Simulation summary

Au2CuSn (R3m)
functional: PBEsol
lowest optical phonon at the zone centre (negative if imaginary): 81.72 cm⁻¹

orthorhombic Nb₃B₄ (Immm), +1.5% [010]/[001] shear strain
functional: HISS
calculated band gap: 0.00 eV
observed: unstrained Nb3B4 (Immm): band gap = 0 eV (metallic, no gap)

Rb2ZnGeS4 (I-42m), on the lattice of Rb2ZnGeSe4
functional: LDA
lowest optical phonon at the zone centre (negative if imaginary): 36.68 cm⁻¹

tetragonal NbZn₂Mg (P4/mmm)
functional: PBEsol
elastic Debye temperature: 423.2 K